First-principles data

| crystal | space group | functional | remark | result |
|---|---|---|---|---|
| orthorhombic Sr4Y2Cu4Fe2O15 | Fmmm | r2SCAN+U | - | B_0 140 GPa |
| tetragonal Sr2Pt3Sn4Ge (strontium platinum tin germanide) | P-4m2 | r²SCAN | - | average Bader charge of Sr 1.44 e; average Bader charge of Pt -1.38 e; average Bader charge of Sn 0.41 e; average Bader charge of Ge -0.40 e |
| orthorhombic KNa2NpO5 (potassium sodium neptunium oxide) | Immm | r2SCAN shifted to the HSE06 gap | - | n (E ∥ a, λ = 589 nm) 1.89; refractive index along the b axis at 589 nm 1.92; c-axis refractive index at 589 nm 1.94 |
| orthorhombic Ba2NiAs3 (barium nickel arsenide) | Fmmm | r2SCAN+rVV10 | - | ΔE_f -0.91 eV per atom |
| YTa2Fe3 | P4/mmm | r²SCAN | - | net magnetization 0.13 T; Fermi-level spin polarization 11 % |
| MnNbMoO6 | P42nm | r2SCAN+U | - | m_h (∥ ab) 1.1 m_e |
| tetragonal ordered Sr0.5Ca0.5Pd | P4/mmm | r²SCAN | - | reflectance (λ = 450 nm) 48 %; reflectance (λ = 550 nm) 61 %; reflectance (λ = 633 nm) 68 %; reflectance (λ = 650 nm) 69 % |
| tetragonal Hf8N5 (hafnium nitride) | P-4m2 | r²SCAN | - | B_0 213 GPa |
| Ni2Pd8Al | C2/m | r²SCAN | - | average Bader charge of Ni 0.37 e; average Bader charge of Pd -0.32 e; average Bader charge of Al 1.82 e |
| Y3Te2Se | C2/m | r2SCAN+rVV10 | - | interband ε_2 at 0.5 eV 68; interband ε_2 at 0.75 eV 27; interband ε_2 at 1 eV 22; interband ε_2 at 1.25 eV 24; interband ε_2 at 1.5 eV 12; interband ε_2 at 2 eV 5.1 |
| tetragonal CaAu8Al4 intermetallic | I4/mmm | r²SCAN | - | Ca 3d projected DOS at the Fermi level (states/eV per Ca atom) 0.33; Au 5d projected DOS at the Fermi level (states/eV per Au atom) 0.085; Al 3p projected DOS at the Fermi level (states/eV per Al atom) 0.31 |
| triclinic BaRh2(P2O7)2 | P-1 | r2SCAN shifted to the HSE06 gap | - | index of refraction at 589 nm for light polarized 18° from the c-axis 1.79; refractive index for 589 nm light polarised at an angle of 59° to the a-axis 1.83; refractive index at 589 nm in a direction 33° from the b axis 1.87 |
| monoclinic LiNiUS3 (lithium nickel uranium sulfide) | P2_1/m | r²SCAN | - | mean Bader atomic volume of lithium 3.7 Å^3; mean Bader atomic volume of nickel 11.4 Å^3; mean Bader atomic volume of uranium 19.3 Å^3; mean Bader atomic volume of sulfur 25.8 Å^3 |
| Hf3Mo3AsP2 | P-62m | r²SCAN | - | real dielectric function ε_1(633 nm) 23; optical dielectric constant (imaginary part, 633 nm) 23 |
| monoclinic CsMgAsS3 | P2_1/m | r2SCAN+rVV10 | - | energy above hull (E_hull) 124 meV atom⁻¹; atomization energy per atom 3.47 eV per atom; crystallographic density D_x 3.30 g cm⁻³ |
| tetragonal La8RhIr5 intermetallic | I-4 | r²SCAN | - | calculated bandgap energy 0.00 eV |
| monoclinic Tl4PuSe4 (thallium plutonium selenide) | C2/m | r2SCAN+rVV10 shifted to the HSE06 gap | - | long-wavelength refractive index 3.23; ε_∞ 10.4; index of refraction at 589 nm 3.42; long-wavelength birefringence 0.132; optical birefringence at 589 nm 0.114; threshold energy for direct absorption of 1 per micrometer 1.04 eV |
| tetragonal Ni4Cu5 intermetallic | I4/mmm | r²SCAN | - | distance between nearest copper atoms 2.48 Å; distance between nearest nickel atoms 2.49 Å |
| monoclinic Pd8GaGe2 (palladium gallium germanide) | C2/m | r²SCAN | - | 46 component of the elastic stiffness tensor in Voigt notation 2.9 GPa |
| monoclinic Zr2GaGe (zirconium gallium germanide) | P2_1/m | r²SCAN | - | average Bader charge of Zr 1.34 e; average Bader charge of Ga -1.16 e; average Bader charge of Ge -1.53 e |
| monoclinic Ag4SeF | P2_1/m | r²SCAN | - | reflectance (λ = 450 nm) 30 %; reflectance (λ = 550 nm) 31 %; reflectance (λ = 633 nm) 33 %; reflectance (λ = 650 nm) 33 % |
| Ti3Fe2Ru | P4/mmm | r²SCAN | - | colour parameter L* 80; a* value 1; CIE b* 0.00; CIELAB chroma 1 |
| hexagonal LaZn2 intermetallic | P6/mmm | r²SCAN | - | La 5d projected DOS at the Fermi level (states/eV per La atom) 1.53; La 4f projected DOS at the Fermi level (states/eV per La atom) 0.15; Zn 3d projected DOS at the Fermi level (states/eV per Zn atom) 0.012 |
| hexagonal Ti5Ga intermetallic | P-62m | r²SCAN | - | reflectance (λ = 450 nm) 57 %; reflectance (λ = 550 nm) 55 %; reflectance (λ = 633 nm) 59 %; reflectance (λ = 650 nm) 60 % |
| monoclinic Sc6PN2S3 | C2/m | r²SCAN | - | shortest Sc–N distance 2.24 Å; shortest Sc–P distance 2.51 Å; shortest Sc–S distance 2.52 Å |
| monoclinic CsH2AsO3S | Cm | r²SCAN | - | atomic volume 18.0 Å³ per atom |
| La4BiTe2Se | P2/m | r2SCAN+rVV10 | - | Bi 6p-band center vs. E_F (occupied states) -2.44 eV; number of electrons in occupied 5s states per Te atom 1.6; Te 5s-band center vs. E_F (occupied states) -12.14 eV; number of electrons in occupied 5p states per Te atom 4.4; Te 5p-band center vs. E_F (occupied states) -3.90 eV; number of electrons in occupied 4p states per Se atom 4.5 |
| Pt2AuIn2 | Immm | r²SCAN | - | density of states at the Fermi level with spin-orbit coupling 0.35 per eV per atom |
| tetragonal LaCu2Sb2O4S2 | I4/mmm | r2SCAN+rVV10 | - | number of electrons in occupied 5d states per La atom 1.1; La 5d-band center vs. E_F (occupied states) -4.75 eV; number of electrons in occupied 4f states per La atom 0.2; La 4f-band center vs. E_F (occupied states) -3.44 eV; number of electrons in occupied 3d states per Cu atom 9.6; Cu 3d-band center vs. E_F (occupied states) -2.38 eV |
| monoclinic Ag3Rh2NpS6 (silver rhodium neptunium sulfide) | C2/m | HSE06 | - | calculated bandgap energy 0.90 eV |
| monoclinic Tm2CoGe2 (thulium cobalt germanide) | C2/m | r²SCAN | - | mean Bader atomic volume of thulium 15.9 Å^3; mean Bader atomic volume of cobalt 16.6 Å^3; mean Bader atomic volume of germanium 22.8 Å^3 |
| cubic Cs2KTmF6 (cesium potassium thulium fluoride) | Fm-3m | HSE06 | 4f levels left out | calculated minimum direct band gap 8.84 eV |